DD-PBE0 on HSE06 geometries run on HfO2 (Pca2_1), complex formed by a Si-for-Hf substitution and the O self-interstitial (Si_Hf–O_i), charge -1, spin 1/2, about C1 symmetry, nucleus: O with 1 Si at 1.76 Å, 1 O at 1.98 Å and 2 Hf at 2.13 to 2.26 Å, part of the defect and with the most spin (remark: this charge is never the stable one; the electron may be partly the host's own; the sign means little, as η is near 1) finished: quadrupole coupling eQVzz/h of ¹⁷O = -5.58 MHz
r2SCAN on HSE06 geometries run on zircon-type ZrSiO4, complex formed by a F-for-O substitution and a N-for-O substitution (F_O–N_O), charge -1, spin 1/2, about Cs symmetry, nucleus: O with 1 Si at 1.62 Å and 2 Zr at 2.14 to 2.27 Å, 2.27 Å from the atom with the most spin (remark: this charge is never the stable one) finished: quadrupole coupling eQVzz/h of ¹⁷O = -2.92 MHz, net spin on the atom (in its Voronoi cell) = 0.007 electrons
r2SCAN on HSE06 geometries run on alpha-quartz GeO2 (P3_121), complex formed by a F-for-O substitution and an interstitial H atom (F_O–H_i), charge +1, spin 1/2, about C1 symmetry, nucleus: O with 1 H at 0.99 Å and 2 Ge at 1.83 to 1.94 Å, 1.94 Å from the atom with the most spin (remark: this charge is never the stable one) finished: quadrupole coupling eQVzz/h of ¹⁷O = 8.91 MHz, net spin on the atom (in its Voronoi cell) = 0.085 electrons
r2SCAN on HSE06 geometries run on cubic Y2O3 (Ia-3), N on O's site next to N on O's site, charge -1, spin 1/2, about C2 symmetry, nucleus: O with 4 Y at 2.25 to 2.32 Å, 2.99 Å from the atom with the most spin, mean of 2 alike (remark: this charge is never the stable one) finished: quadrupole coupling eQVzz/h of ¹⁷O = -0.93 MHz, net spin on the atom (in its Voronoi cell) = 0.007 electrons